{"formula": "wurtzite CoO(0001) with 5.7 bridging OH per nm² (a model of cobalt's native oxide)", "case": "reaction O-H* + HfCp(NMe2)3 → O-Hf(NMe2)3* + CpH (HfCp(NMe2)3 = (cyclopentadienyl)tris(dimethylamido)hafnium), 1.40 nm² cell", "xc": "r²SCAN+rVV10", "length of the new Hf-O bond in the product [Å]": 1.95}
{"formula": "W(110) (clean surface)", "case": "reaction MoF6 → MoF6* (between the inhibitors) at a full inhibitor layer of ethanol (bound by EtOH → C2H5O* + ½ H2; 6.7 per nm²), surface cell area 1.48 nm²", "xc": "rev-vdW-DF2//r²SCAN+rVV10", "remark": "not checked against measurements; the adsorbed precursor is ionized, so this holds only at about one per cell; the top may be a constrained point on the way into the layer", "surface reaction barrier starting from the adsorbed state [eV]": 1.03}
{"formula": "amorphous HfO2 with 6.7 OH per nm²", "case": "reaction [C6H5N]H* + Hf(NEtMe)4 → [C6H5N]Hf(NEtMe)3* + HNEtMe (Hf(NEtMe)4 = tetrakis(ethylmethylamido)hafnium) at a full inhibitor layer of aniline (bound by aniline + OH* → C6H6N* + H2O; 4.2 per nm²), less one molecule per cell,, 1.19 nm² cell, gas at 10 Pa", "xc": "transition-state theory on rev-vdW-DF2//r²SCAN+rVV10", "remark": "not checked against measurements; crowded by its periodic images; one patch of a glass that a learned potential made; with estimated vibrations", "log10 of the net rate per site in s⁻¹ at 150 °C, ignoring competing reactions": -7.8, "log10 of the net rate per site in s⁻¹ at 250 °C, ignoring competing reactions": -7.0, "log10 of the net rate per site in s⁻¹ at 350 °C, ignoring competing reactions": -6.4}
{"formula": "amorphous SiO2 with 4.1 OH/nm²", "case": "bis(N,N'-diisopropylacetamidinato)cobalt adsorbed on a full inhibitor layer of (dimethylamino)trimethylsilane (bound by SiMe3(NMe2) + H* → SiC3H9* + C2H7N; 2.8 per nm²), less one molecule per cell,, surface cell area 1.45 nm²", "xc": "transition-state theory on HSE06-D3(BJ)//r²SCAN+rVV10", "remark": "not checked against measurements; one patch of a glass that a learned potential made; the slab has a lower form; with estimated vibrations", "log10 of the first-order rate constant for molecular desorption in s⁻¹ at 150 °C": 11.2, "log10 of the first-order rate constant for molecular desorption in s⁻¹ at 250 °C": 12.9}
{"formula": "monoclinic ZrO2(-111), hydroxylated (4.5 bridging OH per nm²)", "case": "reaction MoCl5 → MoCl4* + Cl* at a full inhibitor layer of butanal (bound by butanal + H* → C4H9O*; 3.0 per nm²), less one molecule per cell,, 10 Pa gas pressure, 1.33 nm² cell", "xc": "transition-state theory on HSE06-D3(BJ)//r²SCAN+rVV10", "remark": "not checked against measurements; an unconfirmed saddle; in the adsorbed product the ligand only bridges to the surface; other bonds change too; the true top may be higher; with estimated vibrations", "log10 of the net rate per site in s⁻¹ at 250 °C, ignoring competing reactions": 4.1, "log10 of the net rate per site in s⁻¹ at 400 °C, ignoring competing reactions": 4.1, "log10 of the net rate per site in s⁻¹ at 550 °C, ignoring competing reactions": 4.0}
{"formula": "amorphous WO3 with 4.1 OH per nm² (a model of tungsten's native oxide), carrying the product of O-H* + Ru(EtCp)(dmpd) → O-Ru(EtCp)* + Hdmpd", "case": "reaction Ru(EtCp)* + H2 → RuH(EtCp)* + H* (with that H on an atom that held the fragment), 10 Pa gas pressure, 1.46 nm² cell", "xc": "transition-state theory on r²SCAN+rVV10", "remark": "not checked against measurements; one patch of a glass that a learned potential made; the adsorbed and transition states count from slightly different forms of the surface; the precursor's own reaction is doubtful; the product can fall back, so it assumes a further step that takes 1 s; the reference surface relaxed to a lower form", "log10 of the net rate per site in s⁻¹ at 150 °C, ignoring competing reactions": -14.4, "log10 of the net rate per site in s⁻¹ at 250 °C, ignoring competing reactions": -13.6, "log10 of the net rate per site in s⁻¹ at 350 °C, ignoring competing reactions": -13.1, "log10 of the net rate per site in s⁻¹ at 450 °C, ignoring competing reactions": -12.8}
{"formula": "bare Co(0001)", "case": "reaction C5H14NSi* + H2O → SiMe3(NMe2) + OH* at a full inhibitor layer of (dimethylamino)trimethylsilane (bound by SiMe3(NMe2) → SiC5H14N* + ½ H2; 2.0 per nm²), 1.47 nm² cell, gas at 10 Pa", "xc": "transition-state theory on optB88-vdW//r²SCAN+rVV10", "remark": "r2SCAN+rVV10 missed its lab check on layers' densities and losses", "log10 of the net rate per site in s⁻¹ at 150 °C, ignoring competing reactions": -1.8, "log10 of the net rate per site in s⁻¹ at 250 °C, ignoring competing reactions": -1.2, "log10 of the net rate per site in s⁻¹ at 350 °C, ignoring competing reactions": -0.7, "log10 of the net rate per site in s⁻¹ at 450 °C, ignoring competing reactions": -0.3}
{"formula": "distorted bare cubic TaN(100) surface", "case": "HfCl4 adsorbed on a full inhibitor layer of butylphosphonic acid (bound by BuPO3H2 → PC4H10O3* + ½ H2; 5.2 per nm²), surface cell area 1.54 nm²", "xc": "r²SCAN+rVV10", "remark": "not checked against measurements; includes a change in the slab's buckling; the ideal slab's distortion is peculiar to this cell", "adsorption energy of the intact molecule, negative when bound [eV]": -0.53}
{"formula": "OH-terminated hexagonal La2O3(0001) at a coverage of 10.0 OH nm⁻²", "case": "reaction [C6H6N]* + HfCl4 → Cl* + [C6H6N]HfCl3 at a full inhibitor layer of aniline (bound by aniline + OH* → C6H6N* + H2O; 3.3 per nm²), 10 Pa gas pressure, 1.20 nm² cell", "xc": "transition-state theory on rev-vdW-DF2//r²SCAN+rVV10", "remark": "not checked against measurements; from a constrained structure, not a true saddle; in the adsorbed product the ligand only bridges to the surface; other bonds change too; the constraint may raise the top; the products lie above the transition state; the slab has a lower form; the surface has many forms, and lower ones may exist; with estimated vibrations", "log10 of the net rate per site in s⁻¹ at 150 °C, ignoring competing reactions": -1.5, "log10 of the net rate per site in s⁻¹ at 250 °C, ignoring competing reactions": -1.7, "log10 of the net rate per site in s⁻¹ at 350 °C, ignoring competing reactions": -1.7}
{"formula": "model Ru native oxide: disordered RuO2 overlayer on Ru(0001), 3.8 OH per nm²", "case": "reaction O-H* + HfCp(OMe)3 → O-Hf(C5H5)(OMe)2* + MeOH (HfCp(OMe)3 = (cyclopentadienyl)trimethoxohafnium), surface cell area 1.57 nm²", "xc": "rev-vdW-DF2//r²SCAN+rVV10", "remark": "not checked against measurements; its electronic state is in doubt; one patch of a glass that a learned potential made; the path is probably at a poor site", "reaction energy from the separated reactants to the separated products [eV]": -0.43, "reaction energy from the separated reactants to the separated products, with the surface annealed [eV]": -0.86}
{"formula": "amorphous Si3N4 with 4.3 NH2 and 4.3 NH per nm², carrying the product of CoCp(CO)2 → Co(C5H5)(CO)* + CO", "case": "reaction Co(C5H5)(CO)* + H2 → CoH(C5H5)(CO)* + H* (with that H on an atom that held the fragment), surface cell area 1.16 nm²", "xc": "HSE06-D3(BJ)//r²SCAN+rVV10", "remark": "not checked against measurements; a spin crossing wasn't calculated; from a constrained structure, not a true saddle; its edge-sharing tetrahedra may be unusually reactive; its electronic state is in doubt; one patch of a glass that a learned potential made; the precursor's own reaction is doubtful; the slab has a lower form", "surface reaction barrier starting from the adsorbed state [eV]": 0.09, "apparent barrier (transition state vs. separated reactants) [eV]": -0.04}
{"formula": "Cu(100) (clean surface)", "case": "reaction [C6H6N]* + Ru(EtCp)2 → EtCp* + [C6H6N]Ru(EtCp) (Ru(EtCp)2 = bis(ethylcyclopentadienyl)ruthenium) at a full inhibitor layer of aniline (bound by aniline → C6H6N* + ½ H2; 3.9 per nm²), 10 Pa gas pressure, 1.01 nm² cell", "xc": "transition-state theory on r²SCAN+rVV10", "remark": "not checked against measurements; a higher saddle may lie on the way; a surface atom is drawn up, over an unknown barrier; an inhibitor lifts off the surface, over an unknown barrier; crowded by its periodic images; from a constrained structure, not a true saddle; the true top may be higher; with estimated vibrations", "log10(A / s⁻¹) for the reaction from the adsorbed state at 250 °C": 13.7, "log10 of the rate constant from the adsorbed state in s⁻¹ at 250 °C": -27.7}
{"formula": "Mo(110) (clean surface)", "case": "reaction C9H13O3Si* + H2 → SiPh(OMe)3 + H* at a full inhibitor layer of trimethoxy(phenyl)silane (bound by SiPh(OMe)3 → SiC9H13O3* + ½ H2; 1.3 per nm²), surface cell area 1.54 nm²", "xc": "rev-vdW-DF2//r²SCAN+rVV10", "remark": "r2SCAN+rVV10 missed its lab check on layers' densities and losses", "energy change of reaction from isolated reactants to adsorbed products [eV]": -0.85, "reaction energy from the separated reactants to the separated products [eV]": 2.85, "product desorption energy [eV]": 3.70}
{"formula": "a-Al2O3 (7.2 OH/nm²) bearing O-Ru(EtCp)* formed by O-H* + Ru(EtCp)(NC4H4) → O-Ru(EtCp)* + C4H4NH", "case": "reaction Ru(EtCp)* + H2 → RuH(EtCp)* + H* (with that H on an atom that held the fragment), surface cell area 1.11 nm²", "xc": "r²SCAN+rVV10", "remark": "not checked against measurements; one patch of a glass that a learned potential made; the precursor's own reaction is doubtful; the reference surface relaxed to a lower form; the slab has a lower form", "surface reaction barrier starting from the adsorbed state [eV]": 1.08, "apparent barrier (transition state vs. separated reactants) [eV]": 0.78, "energy change of reaction from isolated reactants to adsorbed products [eV]": 0.70}
{"formula": "Si(100)-(2×1), with one NH2 and one H on each dimer, and every NH2 on the same side of the row", "case": "reaction Si-H* + Ru(tmm)(CO)3 → Si-Ru(CO)3(tmm·H)* (Ru(tmm)(CO)3 = tricarbonyl(trimethylenemethane)ruthenium), 1.18 nm² cell", "xc": "rev-vdW-DF2//r²SCAN+rVV10", "remark": "not checked against measurements", "energy change of reaction from isolated reactants to adsorbed products [eV]": -0.43}
{"formula": "TiN(111), with a full layer of O in the places of the next N, and H on one O in three, carrying the product of O-H* + Ru(dmbd)(CO)3 → O-Ru(CO)3(dmbd·H)*", "case": "reaction Ru(CO)3(dmbd·H)* + H2 → Ru(CO)2(dmbd·H)(H2)* + CO, 0.93 nm² cell, gas at 10 Pa", "xc": "transition-state theory on optB88-vdW//r²SCAN+rVV10", "remark": "not checked against measurements; includes a rearrangement of the surface", "Arrhenius activation energy of the surface reaction starting from the adsorbed state at 250 °C [eV]": 0.63, "log10 of the rate constant from the adsorbed state in s⁻¹ at 250 °C": 7.8}
{"formula": "amorphous MoO3 with 4.1 × 10¹⁴ OH/cm² (model of Mo native oxide)", "case": "HfCl4 adsorbed on a full inhibitor layer of ethanol (bound by EtOH + OH* → C2H5O* + H2O; 3.4 per nm²), surface cell area 1.46 nm²", "xc": "transition-state theory on r²SCAN+rVV10", "remark": "not checked against measurements; one patch of a glass that a learned potential made; with estimated vibrations", "Arrhenius activation energy for molecular desorption (250 °C) [eV]": 1.73, "log₁₀ of the Arrhenius prefactor for desorption of the intact molecule, in s⁻¹, at 250 °C": 17.8, "log10 of the first-order rate constant for molecular desorption in s⁻¹ at 150 °C": -2.9, "log10 of the first-order rate constant for molecular desorption in s⁻¹ at 250 °C": 1.1, "log10 of the first-order rate constant for molecular desorption in s⁻¹ at 350 °C": 3.8}
{"formula": "Ru(0001) (clean surface)", "case": "reaction Rh(acac)3 → C15H20O6Rh* + H* (by C-H scission; Rh(acac)3 = tris(acetylacetonato)rhodium) at a full inhibitor layer of (dimethylamino)trimethylsilane (bound by SiMe3(NMe2) → SiC5H14N* + ½ H2; 1.9 per nm²), less one molecule per cell,, surface cell area 1.57 nm²", "xc": "rev-vdW-DF2//r²SCAN+rVV10", "remark": "not checked against measurements", "energy change of reaction from isolated reactants to adsorbed products [eV]": -1.79}
{"formula": "Si0.5Ge0.5(100) with Si-OH and Ge-H on every dimer, zigzagging between the two sides of the row", "case": "reaction O-H* + HfCl4 → O-HfCl3* + HCl, surface cell area 1.22 nm²", "xc": "rev-vdW-DF2//r²SCAN+rVV10", "remark": "not checked against measurements; one random arrangement of the alloy", "energy change of reaction from isolated reactants to adsorbed products [eV]": -0.78, "reaction energy from the separated reactants to the separated products [eV]": -0.36, "product desorption energy [eV]": 0.42}
{"formula": "hydroxylated (0001) surface of wurtzite ZnO with 5.6 bridging OH groups per nm²", "case": "Mo(CO)6 adsorbed, surface cell area 1.08 nm²", "xc": "rev-vdW-DF2//r²SCAN+rVV10", "remark": "not checked against measurements; the polar slab has an unscreened field", "adsorption energy of the intact molecule, negative when bound [eV]": -0.32}
{"formula": "amorphous Si2N2O surface terminated with 1.7 NH2, 3.4 OH and 3.4 NH groups per nm²", "case": "reaction N-H* + Ru(PhEt)(Et-chd) → N-Ru(PhEt)(Et-chd·H)* (Ru(PhEt)(Et-chd) = (1-ethyl-1,4-cyclohexadiene)(ethylbenzene)ruthenium), surface cell area 1.18 nm²", "xc": "ωB97M-V//r²SCAN+rVV10", "remark": "r2SCAN+rVV10 missed its lab check on barriers; a lower path may exist; its edge-sharing tetrahedra may be unusually reactive; one patch of a glass that a learned potential made; the slab has a lower form", "surface reaction barrier starting from the adsorbed state [eV]": 1.84, "apparent barrier (transition state vs. separated reactants) [eV]": 0.72}
{"formula": "amorphous TiO2 surface with an OH density of 4.1 nm⁻² and chemisorbed O-MoH(C5H5)2* formed when MoCp2H2 reacts at O-H* and releases H2", "case": "H2 adsorbed, 10 Pa gas pressure, 1.46 nm² cell", "xc": "transition-state theory on optB88-vdW//r²SCAN+rVV10", "remark": "not checked against measurements; one patch of a glass that a learned potential made", "log₁₀ of the equilibrium fractional surface coverage of the undissociated molecule at 250 °C, reactions excluded": -6.9}
{"formula": "(0001)-oriented AlN (uppermost Al sites ¾ NH2, ¼ NH3) with N-bound MoO2Br left by HBr elimination between MoO2Br2 and a surface N-H group", "case": "reaction MoO2Br* + H2 → MoHO2* + HBr, surface cell area 1.00 nm²", "xc": "r²SCAN+rVV10", "remark": "the polar slab has an unscreened field; the precursor's own reaction is doubtful", "length of the new Mo-H bond in the product [Å]": 1.75}
{"formula": "germanium (100) surface, 2×1 dimer reconstruction, with one hydrogen atom on each dimer atom", "case": "reaction Ge-H* + AsH3 → Ge-AsH2* + H2, 10 Pa gas pressure, 1.28 nm² cell", "xc": "transition-state theory on ωB97M-V//r²SCAN+rVV10", "remark": "not checked against measurements", "250 °C desorption rate constant of the gaseous product, as log10(k/s⁻¹)": 12.9}